Calculated properties

| compound | case | method | remark | mean optical permittivity |
|---|---|---|---|---|
| P21/c Hf0.5Zr0.5O2 co-doped with 6.25% Y on the cation sublattice and 3.12% F on the anion sublattice | fully relaxed, single Hf15Zr15Y2O62F2 SQS | HSE06 hybrid DFT | not checked against measurements | 4.29 |
| lanthanum-doped tetragonal Hf0.5Zr0.5O2 (space group P42/nmc) with La on 6.25% of its cation sites and compensating vacancies on 1.56% of its O sites | in-plane lattice fixed to the polar phase's (001) plane at -1% biaxial strain, most stable orientation of this phase, one Hf15Zr15La2O63 special quasirandom structure | r²SCAN+rVV10 | not checked against measurements; the tetragonal cell is distorted, and is tetragonal only on average | 4.88 |
| silicon-doped tetragonal Hf0.5Zr0.5O2 (P42/nmc) with 6.25% of cation sites taken by Si and 1.56% of O sites empty without charge compensation | fully relaxed, single Hf15Zr15Si2O63 SQS | r2SCAN meta-GGA | not checked against measurements; the tetragonal cell is distorted, and is tetragonal only on average; the cell is held, and may deform if free | 4.97 |
| Al/W co-substituted ZrO2 (monoclinic, P21/c) with cation fractions of 12.5% and 6.25%, respectively | fully relaxed, single Zr26Al4W2O64 SQS | HSE06 hybrid DFT | not checked against measurements | 4.45 |
| polar orthorhombic (Pca21) HfO2 with Ce on 12.5% of the cation sites, with the dopants filling adjacent cation planes in turn, normal to the polar phase's b axis | stress-free, Hf28Ce4O64 cell | r2SCAN meta-GGA | not checked against measurements | 5.00 |
| tetragonal (P42/nmc) ZrO2 doped with 6.25 at.% Ge (cation basis) | in-plane lattice fixed to the polar phase's (111) plane at -2% biaxial strain, most stable orientation of this phase, one Zr30Ge2O64 special quasirandom structure | DFT-LDA | not checked against measurements | 5.47 |
| scandium and vanadium co-doped tetragonal-phase ZrO2 (P42/nmc), at 9.38% and 9.38% of cation sites, respectively | fully relaxed, single Zr26Sc3V3O64 SQS | DFT (PBEsol) | not checked against measurements; the cell is held, and may deform if free | 5.71 |
| polar orthorhombic (Pca21) ZrO2 with Al on 12.5% of the cation sites and F on 6.25% of the anion sites | stress-free, one quasi-random Zr28Al4O60F4 cell | r2SCAN meta-GGA | not checked against measurements; the polar phase is strongly distorted; a more distorted form of the stress-free polar phase is lower | 4.65 |